First-principles data

hydroxylated MgO(111), with 13.1 bridging OH per nm², band of the skeletal bend at N bonded to two C and Hf (mixed with the antisymmetric Hf-N stretch of N bonded to two C and Hf; rock of CH3 bonded to N; one mode per cell) at the reacting site after the step O-H* + Hf(NMe2)4 → O-Hf(NMe2)3* + HNMe2, simulation cell of 0.9 nm² | GGA-PBEsol (remark: not checked against measurements; the product may have lower forms; rough, from few k-points) | I_IR per cell (in-plane, x + y): 49 km/mol
diamond-cubic Ge, substitutional tungsten impurity (W_{Ge}), at the measured lattice, charge -1, spin 1/2, about D2d symmetry, nucleus: Ge with 4 Ge at 2.45 Å, 8.01 Å from the atom with the most spin, mean of 4 alike | HSE | net spin within the atom's Voronoi cell: 0.002 electrons
low-cristobalite SiO2(101) carrying 4.9 single silanol (≡Si–OH) sites per nm², etch step (*O)TiF3 + HF(g) + H2O(g) → *OH + H2O(g) + TiF4(g) (HF breaking the last Ti-O back bond, with H2O as the proton's relay; once the site has reacted with 2 HF; Ti in place of the reacting Si atom; the site also has a dative bond to *OH), in-plane cell area of 1.63 nm² | r2SCAN+rVV10 (remark: not checked against measurements) | total adsorption energy of the two co-adsorbed reactants (negative for exothermic adsorption): -1.51 eV
CuSbP2Se6 monolayer, CuInP2S6 structure type, with no polar displacement, on its own relaxed lattice | r²SCAN (remark: not checked against measurements) | relative energy (polar phase taken as zero): 145.22 meV per 10-atom cell
pristine (110) facet of In0.5Ga0.5As, recoil ejection of Ga from the surface, θ = 25° from the outward normal, φ random over open azimuths, Ga with 3 Ga-As surface bonds sitting 0.84 Å beneath the highest atom, E_R = 7.027 eV, 1.46 nm² cell, T = 0 K, one trajectory | r2SCAN molecular dynamics | rise in potential energy 119.77 fs into the simulation: 4.43 eV | rise in potential energy 145.83 fs into the simulation: 4.85 eV | rise in potential energy 173.98 fs into the simulation: 5.14 eV | rise in potential energy 207.86 fs into the simulation: 5.28 eV
gas-phase dissociative ionization e⁻ + Ge(MeCp)2 → Ge(MeCp)⁺ + MeCp + 2 e⁻ | PBE0-D3(BJ)//ωB97X-D3(BJ) (remark: not checked against measurements) | thermochemical threshold at 0 K: 7.58 eV
elementary step *SiF2N(CH3)2 → *SiFN(CH3)2 + *F on the Ni/Si-terminated (010) facet of NiSi in the cell setting with b < a < c | harmonic transition-state theory on r2SCAN+rVV10//rev-vdW-DF2 (remark: the same calculation in rev-vdW-DF2 missed its lab check on barriers) | 200 °C forward rate constant, log10(k/s⁻¹): 7.4 | 300 °C forward rate constant, log10(k/s⁻¹): 8.4 | 400 °C forward rate constant, log10(k/s⁻¹): 9.0 | base-10 logarithm of the per-site reverse rate constant in s⁻¹ at 300 °C and unit coverages: 3.3
Al(CH3CH(CH2)CH3)2(iPr-amd) adsorbed on Al-terminated Ni2Al3(10-11), iPr-amd: N,N'-diisopropylacetamidinate | optB88-vdW//rev-vdW-DF2 (remark: the same calculation in rev-vdW-DF2 missed its lab check on binding energies; some starts fell apart, so it may be short-lived) | harmonic Gibbs free energy of adsorption at 10 Pa and 200 °C: -0.09 eV | harmonic Gibbs free energy of adsorption at 10 Pa and 300 °C: 0.28 eV | harmonic Gibbs free energy of adsorption at 10 Pa and 400 °C: 0.64 eV
Cs single atom on defective free-standing 1H-WS2 monolayer with a seven-atom vacancy (1 W + its 6 S neighbours) | rev-vdW-DF2 on r2SCAN+rVV10 geometries (remark: not checked against measurements; the empty opening is metastable; leaving the opening costs more) | trans-sheet penetration energy barrier measured from the as-landed position: 1.67 eV
a single Ti adatom on Cu(100) under 1.5% of biaxial compression | GGA-PBEsol (remark: not checked against measurements) | E_d (hopping, easiest direction): 0.529 eV
amorphous HfO2 on amorphous InGaZn4O7, O atom (bonded to 3 Zn at 1.97 to 2.06 Å and 1 In at 2.07 Å; 4.4 Å from the defect's centre; 2.8 Å into the amorphous InGaZn4O7 from the interface) at an O vacancy (charge +2; 0.6 Å into the amorphous InGaZn4O7 from the interface) in a stack | PBEsol ΔSCF on HSE06 geometries (remark: atoms' shifts narrowly missed their lab check; one small model of the interface; includes a wider rearrangement of the stack) | ΔBE (O 1s, same atom, with defect minus without): 0.73 eV | initial-state O 1s binding energy shift relative to the same atom in the defect-free structure: 0.70 eV | screening part of the defect-induced O 1s core-level shift (same atom, with vs. without the defect): 0.03 eV
diamond cubic Si, substitutional indium impurity neighboring a substitutional gold impurity (In_{Si}–Au_{Si}), charge -1, spin 1/2, about Cs symmetry, nucleus: In with 3 Si at 2.53 to 2.54 Å and 1 Au at 2.74 Å, part of the defect, 3.84 Å from the atom with the most spin | DD-PBE0 on HSE06 geometries | net spin within the atom's Voronoi cell: 0.009 electrons